[r2SCAN meta-GGA] monoclinic Nb₂Ti₅ (C2/c, no. 15): density of states within about 0.4 eV of the Fermi level = 1.201 states/eV per atom
[r2SCAN meta-GGA] tetragonal ZrCaP (P4/nmm, no. 129), (100) face, film thickness 10.2 Å: density of states within about 0.2 eV of the Fermi level = 0.563 states/eV per atom
[r2SCAN meta-GGA] monoclinic ordered Ge₂.₅Si₄.₅C (Cm, no. 8), Pb substituting for Si (PbSi) (site 6 of 9), sublattice concentration 1/27: lattice constant a = 6.516 Å, lattice constant b = 3.762 Å, lattice constant c = 24.74 Å, mean distance from the doped site to its 4 nearest neighbours = 2.551 Å, change in volume per atom = 1.692 %
[HSE06 hybrid DFT] Rb2LiGaF6 (R-3m): calculated widest gap near the Fermi level = 8.745 eV, calculated gap between filled and empty levels = 8.745 eV
[DFT-LDA] triclinic TiHfTeS₂Se (P1, no. 1): density of states within about 0.4 eV of the Fermi level = 0.308 states/eV per atom
[PBEsol+SOC] AgNCO (Cmcm), Cr substituting for Ag, 25% Cr (remark: doubtful: the moment doesn't fit the electron count, so bands are partly filled on this k-mesh): net spin moment of the cell = 4.049 μB, largest spin moment on one atom = 3.567 μB, largest orbital moment on one atom, in size = 0.021 μB
[r2SCAN meta-GGA] Cd8S5SeTe2 (Pmm2): lattice constant a = 4.325 Å, lattice constant b = 8.652 Å, lattice constant c = 12.05 Å, density = 5.135 g/cm³, mean distance to the nearest neighbour = 2.602 Å, mean distance from S to its 4 nearest neighbours = 2.571 Å
[SevenNet-l3i5 (machine-learned potential)] monoclinic RuNb₂Te₄ (C2/m, no. 12): formation energy = -0.4 eV/atom
[r2SCAN+SOC] Ba2WAlO6 (Fm-3m), Zn substituting for Al, 1 in 4: substitution energy = 2.2 eV
[HSE06 hybrid DFT] monoclinic In₆AuPd₅ (P2/m, no. 10), (001) face, film thickness 20.9 Å (remark: doubtful: it includes the strain energy of another functional's geometry): surface energy = 0.8 J/m2
[DFT-LDA] tetragonal Al₃Ga₂As₃Sb₂ (I-4m2, no. 119) (remark: doubtful: it includes the strain energy of another functional's geometry): formation energy = -0.3 eV/atom
[DFT (PBEsol)] monoclinic Ge₁₀SiC (Cm, no. 8), neutral Si self-interstitial (Siᵢ), 36-atom supercell: density of states within about 0.4 eV of the Fermi level = 0.105 states/eV per atom
[r2SCAN meta-GGA] trigonal Zn₂BeMgTe₄ (P3m1, no. 156), Al substituting for Zn (AlZn) (site 1 of 2), sublattice concentration 1/8: lattice constant a = 4.307 Å, lattice constant c = 14.22 Å, mean distance from the doped site to its 4 nearest neighbours = 2.664 Å, change in volume per atom = 0.711 %
[DFT (PBEsol)] rhombohedral GaCo₃Sc₂ (R-3m, no. 166), Er substituting for Sc (ErSc), sublattice concentration 1/8: largest spin moment on one atom = 2.605 μB
[DFT (PBEsol)] triclinic Hg₄Mg₂Se₅S (P1, no. 1): volume = 27 Å³/atom
[DFT (PBEsol)] Sc6ZrSe8 (I4/mmm): density of states within about 0.4 eV of the Fermi level = 0.544 states/eV per atom